DFT results

Crystal; Symmetry; Method; Remark; Relative energy E_rel (reference: I-4m2 ordering) [meV per atom]
MgZn2S3; C222, orthorhombic; SevenNet-0+D3(BJ) (machine-learned potential); -; 1.776
MgCd2Zn2O5; C2221, orthorhombic; DFT-HSE06; doubtful: it includes the strain energy of another functional's geometry; -6.264